formula  symmetry  system  functional  magnetic moment [Bohr magnetons per atom]
Mn-Ni-Au compound Mn2Ni2Au  P4/mbm  on the lattice of Ti2Ni2Au  DFT-r2SCAN  1.83